DFT results

(2×1)-reconstructed Si(100) carrying one H on every dimer atom, etch step (*Si)2(*SiH)SiF + HF(g) + HF(g) → (*Si)2SiF2 + *SiH2 + HF(g) (HF breaking the Si-Si dimer bond, with a second HF as the proton's relay), 1.18 nm² cell by transition-state theory on HSE06-D3(BJ)//r²SCAN+rVV10 (remark: r2SCAN+rVV10 missed its lab check on barriers) → log10 of the rate coefficient in s⁻¹ for crossing the activation barrier from the adsorbed state, 25 °C -12.2, log10 of the rate coefficient in s⁻¹ for crossing the activation barrier from the adsorbed state, 250 °C -2.0, log10 of the rate coefficient in s⁻¹ for crossing the activation barrier from the adsorbed state, 600 °C 3.4